ringwoodite (Mg2SiO4), +1.8% shear strain between [001] and [110] by r²SCAN+D4 → strain energy 1.327 meV atom⁻¹, σ_shear 2.540 GPa
PbZn3SeSTe2 (Cm, #8) by DFT-LDA → hole effective mass (harmonic mean over directions) 0.675 m0
SnPtS4 (C2/m) by optB88-vdW (remark: without LO-TO splitting) → highest Γ-point phonon frequency 326 cm^-1
NbV3In2B (Fd-3m, #227) by DFT (PBE) → average volume per atom 16 Å³ per atom